First-principles data

At the WC level, CaLiAs (calcium lithium arsenide) in I4/mmm, no. 139 shows a calculated bandgap of 0.00 eV.

According to PET-MAD-S 1.6 (machine-learned potential), TiZn5 in Cmmm has a volume of 14.5 Å³/atom.